Calculated properties

* the reaction SiH3SiH2* → SiH3* + SiH2* on Si-terminated PtSi(011) (axes b < a < c): harmonic transition-state theory on optB88-vdW//rev-vdW-DF2 (remark: the same calculation in rev-vdW-DF2 missed its lab check on barriers) log10 of the forward rate constant in s⁻¹ (200 °C) 4.1, log10 of the forward rate constant in s⁻¹ (300 °C) 5.5, log10 of the forward rate constant in s⁻¹ (400 °C) 6.6, log10 of the backward rate constant in s⁻¹ (300 °C, per site at unit coverages) 2.7
* bare TiN(100), reaction Mo(cht)(CO)3 → Mo(cht)(CO)2* + CO* (Mo(cht)(CO)3 = tricarbonyl(cycloheptatriene)molybdenum) at a full inhibitor layer of butylphosphonic acid (bound by BuPO3H2 → PC4H10O3* + ½ H2; 5.6 per nm²), 1.78 nm² cell: optB88-vdW//r2SCAN+rVV10 (remark: not checked against measurements; a surface atom is drawn up, over an unknown barrier; from a constrained structure, not a true saddle; its electronic state is in doubt) transition-state energy (relative to the separated reactants) 8.55 eV, activation barrier (from the adsorbed state) 9.12 eV, shift of the transition-state energy by the inhibitor (inhibited less uninhibited surface, each at its best site) 9.40 eV
* hydroxylated monoclinic HfO2 (-111) facet with 2.3 terminal OH and 2.3 μ-OH groups per nm², O atom (bonded to C, and to Hf of the surface; one of 2 alike) of intact adsorbed tricarbonyl(1,3-cyclohexadiene)ruthenium, adsorption density 0.76 nm⁻²: r2SCAN on r2SCAN+rVV10 geometries Bader charge of O (ground state) -1.21 e, Bader charge of O (with the core hole, counting its charge) -0.74 e, adsorbate's gain of Bader electrons with the core hole (which overstates the charge transfer) 0.10, range of the initial-state O 1s shifts over the like atoms (highest less lowest) 0.11 eV
* clean Al(111) surface, surface Al atom (bonded to 9 Al, and to N of the adsorbate; 0.1 Å above the adsorbate-free surface's top heavy atom; one of 3 alike) beside adsorbed atomic N, adsorption density 0.91 nm⁻²: r2SCAN ΔSCF on r2SCAN+rVV10 geometries (remark: its lab check passed, but had no case like this) core-level Al 2p3/2 binding energy (from the Fermi level, calibrated to one measured line) 72.73 eV, core-level Al 2p3/2 binding-energy shift (relative to the substrate's own line) 0.08 eV, initial-state part of the Al 2p3/2 shift (relative to the substrate's own line) -0.09 eV, final-state (screening) part of the Al 2p3/2 shift (relative to the substrate's own line) 0.17 eV
* half-monolayer (2×1)-O structure on Mo(110), with O in threefold-coordinated hollows, after adsorbing Cl at an areal density of 14.3 × 10¹⁴ cm⁻², removal of one surface atom as MoCl2(g), surface unit cell of 1.12 nm²: r2SCAN+rVV10 (remark: not checked against measurements; a rebuilt layer, which a real surface needn't reach; an upper bound) removal energy (at the easiest site found, with any ligands taken from the surface) 3.27 eV
* reaction Ru(Me-amd)2(CO)2(g) + 2 H2O(g) → Ru(s) + 2 CH3NC(CH3)NCH2(g) + 2 CO2(g) + 3 H2(g), Me-amd: N,N'-dimethylacetamidinate: CCSD(T) with measured sublimation enthalpies reaction enthalpy at 298 K 2.78 eV
* bare AlN(10-10), N atom (in C4H13N2Si; bonded to 2 C and Si, and to Al of the surface) of reacted SiH(NMe2)3 (split into C4H13N2Si (on Al and N) and C2H6N (on Al)), coverage 1.08 per nm²: r2SCAN ΔSCF on r2SCAN+rVV10 geometries (remark: not checked against measurements; other products may be lower) core-level N 1s binding-energy shift (relative to N bonded to 2 C and Si in gaseous SiH(NMe2)3) 0.61 eV, initial-state part of the N 1s shift (relative to N bonded to 2 C and Si in gaseous SiH(NMe2)3) 2.00 eV, final-state (screening) part of the N 1s shift (relative to N bonded to 2 C and Si in gaseous SiH(NMe2)3) -1.39 eV
* reaction CH3NCC(CH2)O* → CH3NC* + CH2CO* on Ni-terminated δ-Ni2Si(100) (axes b < a < c): rev-vdW-DF2 C-C distance in the transition state (breaking bond) 2.10 Å, magnitude of the transition state's imaginary frequency (rigid slab) 241 cm-1, net Bader charge on the adsorbate in the transition state -0.47 e, zero-point correction to the forward barrier -0.09 eV
* germanium (P6_3/mmc), γ-line for a rigid shift of 1/3[-1-123] on the (11-22) plane, glide plane in the 1.28 Å interlayer gap: PBEsol on r2SCAN geometries (remark: not checked against measurements) unstable stacking fault energy (relaxed only along the normal) 1743 mJ/m²
* the reaction Cu(dmap)2* → Cu(dmap)* + dmap* on Al-terminated θ-CuAl2(001) precovered with 3.8 CH3 per nm², 1.83 nm² cell, dmap: 1-dimethylamino-2-propoxide: harmonic transition-state theory on rev-vdW-DF2 (remark: this method missed its lab check on clean surfaces' barriers; the surface itself rearranges; the layer rearranges into a higher form than its reference, and a lower one may exist; the saddle has no imaginary mode on a rigid slab; the search may have missed a lower arrangement of the layer; may be too fast, as any rise to the separated fragments isn't counted) log10 of the forward rate constant in s⁻¹ (200 °C) 12.3, log10 of the forward rate constant in s⁻¹ (300 °C) 12.3, log10 of the forward rate constant in s⁻¹ (400 °C) 12.4
* a-InGaZnO4 model prepared by cooling at 3 K/ps, O atom (bonded to 2 In and 1 Ga; 2.66 Å from the defect) at an O vacancy holding one H (charge -1; as H on metal; the missing O was bonded to 1 In and 2 Ga; nearest metals Ga at 1.6 Å, In at 1.6 Å, Ga at 2.2 Å, In at 3.1 Å and Ga at 3.6 Å): r²SCAN (remark: not checked against measurements; a learned potential made the glass; metals trap two of the electrons, and in HSE06 such forms are almost never as stable as charge +1; without the cell's charged background, about 0.2 eV higher per unit of positive charge; with the core hole its sign may differ) initial-state O 1s binding-energy shift (relative to its element's mean in the defect-free film) -0.78 eV, initial-state O 1s binding-energy shift (relative to the same atom without the defect) -0.34 eV
* the reaction CH3NCH2* → CH3NCH* + H* on Si/Ti-terminated C54-TiSi2(131) (axes a < b < c): harmonic transition-state theory on rev-vdW-DF2 (remark: this method missed its lab check on barriers) log10 of the forward rate constant in s⁻¹ (200 °C) 8.6, log10 of the forward rate constant in s⁻¹ (300 °C) 9.5, log10 of the forward rate constant in s⁻¹ (400 °C) 10.1, log10 of the backward rate constant in s⁻¹ (300 °C, per site at unit coverages) 9.2, log10 of the reaction probability per collision from the gas (300 °C) 0.0